Computed values

compound; symmetry; case; method; remark; computed band gap [eV]
(100)-oriented Fr2RbNbTe4 surface; I-42m; 13.8 Å slab; DFT-PBEsol; doubtful: the cells may differ in a second way, such as a distortion that only some of them made, so their differences needn't come from the stated change; 1.10
Hg3Zn2Se2Te3; Cm; (010) surface, 6.5 Å film; DFT-HSE06; -; 1.80
(100)-oriented HfNbAu surface; P4/nmm; 5.1 Å slab; DFT-HSE06; -; 0.00
BeCdO2; I-42d; -; DFT-HSE06; -; 2.93
(100)-oriented CuHg2BS4 surface; I-4; 5.4 Å slab; DFT-r2SCAN; -; 2.03
AsSeCl; P3m1; -; TASK; -; 1.59
ordered Ba0.5Sr0.5O; P4/mmm; -; DFT-HSE06; -; 3.57
V2FePt5; Cmmm; -; SCAN+rVV10; doubtful; 0.00
PtCd4; I4/m; -; AM05; -; 0.00
BaSr2Pd; Cmcm; (001) surface, 10.4 Å film; HSE12s; -; 0.00
As7P5Te12; Cm; -; HSE12s; -; 0.00
InGaCrAlO6; R3; -; DD-RSH-CAM; -; 5.69
(010)-oriented Cu2CdSiS3Se surface; Cm; 15.5 Å slab; DFT-HSE06; -; 2.38
(100)-oriented YAu2Al2 surface; I4/mmm; 8.2 Å slab; DFT-HSE06; -; 0.00
LaYAgCu; F-43m; -; DFT-HSE06; -; 0.00
Cs2LiFeCl6; Fm-3m; (110) surface, 10.6 Å film; DFT-HSE06; not the ground state; 2.36
Na5LiBi2O8; Cmmm; -; DFT-PBEsol; doubtful: it relaxed to a cell whose proportions differ from the given one's by over 8%; 0.78
YAu2In; -; film, in (110) orientation,, thickness of about 7 Å, with substitution of the outermost Au by Ag; HISS; -; 0.00
Pd3NiS8; R-3m; -; HSE06+D3; -; 0.71
ZnRe2O8; P-3m1; -; HSE03; -; 5.05
(100)-oriented SrAuP surface; I-4m2; 8.6 Å slab; DFT-HSE06; -; 0.00
In2MnZr2S6; C2/m; -; AM05; not the ground state; 0.34
Yb4H4Br3Cl; I4mm; -; DFT-HSE06; -; 2.89
Ba2MgSn6; P-3m1; (11-20) surface, 10.4 Å film; DFT-HSE06; -; 0.00